ScPdCu (space group Cmcm) was studied in r2SCAN meta-GGA, where its shear modulus equals 36.3 GPa, its Young's modulus equals 99.1 GPa, its Poisson ratio equals 0.37, its density equals 7.30 g/cm³, its hydrostatic bulk modulus equals 122 GPa and its universal anisotropy index equals 0.36.
FeOsO4 (space group I41md) was studied in r²SCAN+U, where its electron density of states mass equals 3.8 m_e, its effective density of conduction states at 300 K equals 1.8e+20 per cm³, its distance to the next conduction band of its spin equals 0.36 eV, its hole mass equals 1.2 m_e, its hole density of states mass equals 1.3 m_e and its effective density of valence states at 300 K equals 3.7e+19 per cm³.
Ca3Au2Zn4 (space group C2/m) was studied in r2SCAN meta-GGA, where its calculated band gap equals 0.00 eV.
Within r2SCAN meta-GGA, Mg4In5Bi (space group Pmmm) is found to have a colour CIELAB (L*) of 94, a colour CIELAB (a*) of 0.00, a colour CIELAB (b*) of -1 and a colour CIELAB (C*) of 1.
Y5Bi4Se (space group I4/m) was studied in r²SCAN+rVV10, where its formation energy equals -1.31 eV per atom.
titanite-type CaAlTaO5 was studied in r2SCAN meta-GGA, where its elastic constant (C44) equals 43.5 GPa, its elastic constant (C55) equals 104 GPa, its elastic constant (C66) equals 17.4 GPa, its elastic constant (C15) equals 49.0 GPa, its elastic constant (C25) equals 9.1 GPa and its elastic constant (C35) equals -18.0 GPa.
Within r2SCAN meta-GGA, Ba2Cr3As2O2 (space group I4/mmm) is found to have a states at the Fermi level per eV per atom of its element (Ba 5d) of 0.096, a states at the Fermi level per eV per atom of its element (Cr 3d) of 0.74, a states at the Fermi level per eV per atom of its element (As 4s) of 0.020, a states at the Fermi level per eV per atom of its element (As 4p) of 0.47 and a states at the Fermi level per eV per atom of its element (O 2p) of 0.017.
Within r2SCAN meta-GGA, Sc6PS4 (space group Cmcm) is found to have an interband ε2 (0.5 eV) of 64, an interband ε2 (0.75 eV) of 45, an interband ε2 (1 eV) of 36, an interband ε2 (1.25 eV) of 23, an interband ε2 (1.5 eV) of 14 and an interband ε2 (2 eV) of 9.6.
BaGaIO6 (space group P312) was studied in r2SCAN meta-GGA, where its electron mass (in the ab plane) equals 0.58 m_e and its electron mass (along c) equals 0.72 m_e.
SmCoSi3 (space group I4mm) was studied in r2SCAN meta-GGA, where its states at the Fermi level per eV per atom of its element (Sm 5d) equals 0.24, its states at the Fermi level per eV per atom of its element (Co 3d) equals 0.47 and its states at the Fermi level per eV per atom of its element (Si 3p) equals 0.21.
Within r²SCAN+U shifted to the HSE06 gap, K2MnCl2F2 (space group I4/mmm) is found to have a refractive index at long wavelengths of 1.58, an electronic permittivity of 2.51, a refractive index at 589 nm of 1.60, a birefringence at long wavelengths of 0.043, a birefringence at 589 nm of 0.046 and a Abbe number of 55.
Within r²SCAN+U, NaScVCl6 (space group P-31c) is found to have a mean spins with what they induce (V) of 3 μB.
Cs3Ag2ScCl8 (space group P-3m1) was studied in r²SCAN+rVV10, where its nearest neighbours (Ag–Cl) equals 2.38 Å, its nearest neighbours (Sc–Cl) equals 2.48 Å and its nearest neighbours (Cs–Cl) equals 3.21 Å.
Within r2SCAN meta-GGA, Tl3RhO6 (space group R-3) is found to have a formation energy of -0.86 eV per atom.
Within r2SCAN meta-GGA, Y2CrO6 (space group C2/c) is found to have an elastic constant (C11) of 159 GPa, an elastic constant (C12) of 115 GPa, an elastic constant (C13) of 94.9 GPa, an elastic constant (C22) of 201 GPa, an elastic constant (C23) of 87.3 GPa and an elastic constant (C33) of 188 GPa.
Bi2FeCrO6 (space group R3) was studied in r²SCAN+U, where its formation energy equals -1.69 eV per atom.
Within r²SCAN+rVV10 shifted to the HSE06 gap, Cr2S2BrCl (space group Pmm2) is found to have a refractive index at 589 nm (along a) of 2.79, a refractive index at 589 nm (along b) of 4.09 and a refractive index at 589 nm (along c) of 2.53.
Experiment gives ZrZn2 (Fd-3m) a density of 7.16 g/cm³ (cubic). C15 ZrZn2 was studied in r2SCAN meta-GGA, where its shear modulus equals 73.0 GPa, its Young's modulus equals 180 GPa, its Poisson ratio equals 0.24, its density equals 7.42 g/cm³, its hydrostatic bulk modulus equals 113 GPa and its universal anisotropy index equals 0.01.
Within r2SCAN meta-GGA, ZrTa (space group P4/nmm) (remark: metallic, and in good metals electrons carry most of the heat) is found to have an electronic thermal conductivity by Wiedemann Franz at 300 K of 18 W/(m K), a bulk over shear modulus of 2.49, a longitudinal sound speed of 4.15 km/s, a transverse sound speed of 2.12 km/s, a mean sound speed of 2.38 km/s, a Debye temperature of 258 K and a minimum lattice thermal conductivity of 0.62 W/(m K).
Within r2SCAN meta-GGA, Sc2Rh5SnB2 (space group P4/mbm) is found to have a plasma frequency of 3.20 eV, a rms Fermi velocity of 5.22 ×10⁵ m/s, a resistivity times mean free path of 25.9 ×10⁻¹⁶ Ω m², a lowest plasma frequency of 1.41 eV, a highest plasma frequency of 5.17 eV and a resistivity times mean free path along best axis of 10.1 ×10⁻¹⁶ Ω m².
Rb2LiAsO4 (space group Cmc21) was studied in r2SCAN meta-GGA, where its field gradient Vzz (Li) equals 0.174 ×10²¹ V/m², its field gradient's asymmetry (Li) equals 0.48, its quadrupole coupling size (Li) equals 0.169 MHz, its highest NQR line (Li) equals 0.087 MHz, its field gradient Vzz (As) equals 1.64 ×10²¹ V/m² and its field gradient's asymmetry (As) equals 0.57.
ThPd2Si2 (space group I4/mmm) was studied in r2SCAN meta-GGA, where its mean Bader charge (Th) equals 1.89 e, its mean Bader charge (Pd) equals -0.81 e and its mean Bader charge (Si) equals -0.14 e.
HfV2Mo (space group Immm) was studied in r2SCAN meta-GGA, where its states at Fermi level with spin-orbit coupling equals 1.03 per eV per atom.
Within r2SCAN meta-GGA, Ca2Mg (space group P4/mmm) is found to have a shear modulus of 14.1 GPa, a Young's modulus of 35.0 GPa, a Poisson ratio of 0.24, a density of 1.64 g/cm³, a hydrostatic bulk modulus of 22.6 GPa and a universal anisotropy index of 1.9.